At the PBEsol on r2SCAN geometries level, Pd-site Mg in amorphous Pd80Si20 (mean of the per-site values) (remark: not checked against measurements; a learned potential made the glass; only 1 site gave a value; sites were chosen for an easy hop of the host's atom) shows a barrier to jump into a neighbouring Pd vacancy of 0.24 eV.